Computed values

TaPt (space group Pmma)
functional: DFT-r2SCAN
centroid of the occupied platinum d states: -4.44 eV